Simulation summary

## SnHfO$_{4}$ (I4$_{1}$md, No. 109)
DFT (r2SCAN) results
largest shear thickness coupling k2: 0.0 %
largest clamped film e31f: 0.06 C/m²
largest harvesting figure: 0.03 GPa

## Co$_{3}$O$_{2}$F$_{4}$ (P2$_{1}$/c, No. 14), temp. 300 K
r2SCAN+U results
median free path (heat carriers): 17 nm
median speed (heat carriers): 3.1 km/s
median lifetime (heat carriers): 5.0 ps

## ZnLuPO (R-3m, No. 166), temp. 300 K
DFT (r2SCAN) results
frequency below which heat is carried (50%): 52 cm-1
frequency below which heat is carried (90%): 121 cm-1

## Bi$_{2}$TbO$_{4}$Cl (P4/mmm, No. 123)
DFT (r2SCAN) results
strongest infrared line: 277 cm-1
strongest infrared line's intensity: 4233 km/mol
total infrared intensity: 6834 km/mol
highest polar longitudinal frequency: 547 cm-1

## IrO$_{2}$F (Cc, No. 9)
DFT (r2SCAN) results
mean phonon frequency: 373 cm-1
Debye temperature of the mean phonon frequency: 715 K
widest phonon gap: 170 cm-1
zero point energy: 69.3 meV/atom
isochoric specific heat at 298 K: 0.308 J/(g K)

## Zr$_{8}$Sc$_{2}$O$_{19}$ (P-4m2, No. 115), free carriers (electrons)
HSE06+SOC results
Seebeck coefficient at 900 K (doping 1e+18 per cm³): -554 μV/K
Seebeck coefficient at 900 K (doping 1e+19 per cm³): -356 μV/K
Seebeck coefficient at 900 K (doping 1e+20 per cm³): -159 μV/K

## Ag5F7 (P-1)
DFT (r2SCAN) results
remark: has imaginary modes; may be too low, without LO-TO splitting
highest phonon frequency: 400 cm-1

## BiK$_{3}$O$_{3}$ (I-43m, No. 217)
DFT (r2SCAN) results
elastic constant (C11): 54.9 GPa
elastic constant (C12): 16.6 GPa
elastic constant (C44): 14.0 GPa

## BaLaAuO3 (Cmcm), electrons
HSE06+SOC results
Seebeck coefficient at 600 K (doping 1e+18 per cm³): -639 μV/K
Seebeck coefficient at 600 K (doping 1e+19 per cm³): -441 μV/K
Seebeck coefficient at 600 K (doping 1e+20 per cm³): -243 μV/K
Seebeck coefficient at 600 K (doping 1e+21 per cm³): -60 μV/K

## Cu$_{2}$BiAgF$_{8}$ (I422, No. 97)
r2SCAN and HSE06 results
highest polar longitudinal frequency: 556 cm-1

## YBiB$_{2}$O$_{6}$ (R-3, No. 148)
hybrid DFT (HSE06) results
electronic permittivity: 3.66
refractive index: 1.91
birefringence: 0.110
reflectance below the gap: 0.098
electronic polarisability: 14.0 Å³ per formula unit

## HgCu$_{2}$GeTe$_{2}$Se$_{2}$ (C2, No. 5)
r2SCAN+rVV10 results
remark: without LO-TO splitting
highest zone-center phonon: 252 cm-1

## MgCoSiO4 (Pnma), at 300 K
r2SCAN+U results
frequency below which heat is carried (50%): 89 cm-1
frequency below which heat is carried (90%): 228 cm-1

## SnTiCa$_{2}$Si$_{2}$O$_{10}$ (P-1, No. 2), temp. 300 K
DFT (r2SCAN) results
frequency below which heat is carried (50%): 95 cm-1
frequency below which heat is carried (90%): 347 cm-1

## Ca$_{2}$SrBaS$_{4}$ (Imma, No. 74)
r2SCAN+rVV10 results
remark: without LO-TO splitting
highest zone-center phonon: 268 cm-1

## Bi$_{2}$MgCaBa (Cmc2$_{1}$, No. 36)
r2SCAN+SOC results
remark: The undoped crystal's own electrons and holes change the coefficient by 10 μV/K or more up to 10¹⁸ per cm³ at 300 K, up to 10¹⁹ at 600 K and up to 10²⁰ at 900 K, and the second set's often at heavier doping and lower temperature too. Those values, of which some even have their sign reversed, hang on the gap, and on giving electrons and holes the same relaxation time. r2SCAN usually makes a gap too narrow. HSE06 gives these bands a gap of 0.11 eV
undoped Seebeck coefficient with scattering by density of states (300 K): 115 μV/K
undoped Seebeck coefficient with scattering by density of states (600 K): 54 μV/K
undoped Seebeck coefficient with scattering by density of states (900 K): 27 μV/K

## C$_{6}$H$_{11}$N$_{9}$O$_{10}$ (P2$_{1}$, No. 4)
r2SCAN+rVV10 results
formation energy: -0.22 eV/atom

## CdZn4Te4Se (Imm2), at 300 K
r2SCAN+rVV10 results
cubic forces at classical thermal displacements percent of harmonic: 22
four phonon percent of heat carrying phonons scattering: 17
tunnelling percent of conductivity: 2

## GaFeLa$_{2}$O$_{6}$ (P2$_{1}$/c, No. 14)
r2SCAN+U results
mean on site force constant (La): 180 N/m
mean on site force constant (Fe): 252 N/m
mean on site force constant (Ga): 265 N/m
mean on site force constant (O): 163 N/m

## WCa$_{2}$SrN$_{4}$ (Pmn2$_{1}$, No. 31)
DFT (r2SCAN) results
strongest Raman line: 435 cm-1
strongest Raman line percent of area: 16
strongest Raman line efficiency: 120 ×10⁻⁹ per cm per sr
total Raman efficiency: 760 ×10⁻⁹ per cm per sr
mean electronic permittivity: 4.64

## CaAg2SnS4 (I-42m)
DFT (r2SCAN) results
powder d: 12.7 pm/V
largest d with pump and harmonic polarised alike: 17.4 pm/V
Miller ratio: 0.123 pm/V

## hexagonal gallium(III) phosphide
DFT (r2SCAN) results
Frohlich binding (hole): 11 meV
Frohlich binding (electron): 7 meV

## Sc$_{5}$RbTe$_{8}$ (C2/m, No. 12)
r2SCAN and r2SCAN+rVV10 results
electronic permittivity: 9.51
ionic permittivity: 9.69
refractive index: 3.08
birefringence: 0.357
reflectance below the gap: 0.260
electronic polarisability: 77.5 Å³ per formula unit

## InAgGeSe$_{4}$ (I-4, No. 82), mobile holes (h⁺)
r2SCAN+SOC results
highest power factor over relaxation time (300 K): 31 ×10¹⁰ W/(m K² s)
highest power factor over relaxation time (600 K): 42 ×10¹⁰ W/(m K² s)
highest power factor over relaxation time (900 K): 44 ×10¹⁰ W/(m K² s)